DFT results

LaGa in Pnma by r²SCAN → atomic volume 27.8 Å^3/atom
LiCaF3 (lithium calcium fluoride) in #62 by r²SCAN → calculated smallest direct gap 9.07 eV
Li3Cu3V2O8 (lithium copper vanadium oxide) in #6 by an optimally tuned hybrid (PBE-based) → optimally tuned short-range exact-exchange fraction 25.2 %, quadratic spread of the Wannier function used to tune the functional 2.13 Å²
Cr2IrB2 (chromium iridium boride) in #65 by r²SCAN → E_form -0.34 eV/atom